Calculated properties

Calculations on the (010) surface of zirconium nickel silicide Zr2NiSi2 [C2/m] (5.8 Å thick) with HSE (remark: doubtful: it includes the strain energy of another functional's geometry) yield a surface energy of 2.52 J/m2.
With PET-MAD-S 1.6 (machine-learned potential), we obtain for the (110) surface of intermetallic MgInSnBi [P4mm] (12.2 Å thick) a surface energy of 0.37 J/m2.
Calculations on the (010) surface of Ga5NPAs3 [Cm] (5.7 Å thick) with r²SCAN yield a surface energy of 0.75 J/m2.
Calculations on the (110) surface of intermetallic RhNiAl2 [Fm-3m] (16.6 Å thick) with GGA-PBEsol yield a surface energy of 1.73 J/m2.
Calculations on the (100) surface of intermetallic FeRhCu2 [I-4m2] (3.7 Å thick) with r²SCAN yield a surface energy of 2.07 J/m2.
With DFT-LDA, we obtain for the (101) surface of iridium cobalt germanide IrCoGe4 [P4/mmm] (13.3 Å thick) (remark: doubtful: it includes the strain energy of another functional's geometry) a surface energy of 1.08 J/m2.
With PET-OMat-S (machine-learned potential), we obtain for the (100) surface of intermetallic HfCu4Zn4 [I4/mmm] (4.2 Å thick) a surface energy of 1.32 J/m2.
Calculations on the (100) surface of LaPd5Al2 [I4/mmm] (6.2 Å film) with GGA-PBEsol yield a surface energy of 1.51 J/m2.
With r²SCAN+SOC, we obtain for the (110) surface of HfPdCu [I4mm] (11.9 Å film) (remark: doubtful: it includes the strain energy of another functional's geometry) a surface energy of 1.72 J/m2.
Calculations on the (010) surface of MgZn2Te3 [Cc] (19.8 Å film) with GGA-PBEsol yield a surface energy of 0.35 J/m2.
Calculations on the (10-10) surface of intermetallic SrMgAl4 [P6/mmm] (4.0 Å thick) with HSE (remark: doubtful: it includes the strain energy of another functional's geometry) yield a surface energy of 0.98 J/m2.
Calculations on the (100) surface of intermetallic U2Pt2In [P4/mbm] (3.8 Å thick) with HSE (remark: not the ground state; doubtful: it includes the strain energy of another functional's geometry) yield a surface energy of 1.63 J/m2.
With GGA-PBEsol, we obtain for the (10-10) surface of cesium indium bismuth iodide Cs2InBiI6 [R-3] (5.1 Å thick) a surface energy of 0.14 J/m2.
With GGA-PBEsol, we obtain for the (100) surface of ordered Sb2Se0.5Te2.5 [Imm2] (4.3 Å thick) a surface energy of 0.21 J/m2.
With r²SCAN, we obtain for the (11-20) surface of YGaN2 [P3m1] (5.3 Å film) a surface energy of 1.07 J/m2.
Calculations on the (101) surface of Ta2Ge [I4/mcm] (4.0 Å film) with r²SCAN yield a surface energy of 2.06 J/m2.